DFT results

| Compound | Space group | Functional | Calculated minimum direct band gap [eV] |
|---|---|---|---|
| LiCaAlN$_2$ | P2$_1$/c | HSE | 4.03 |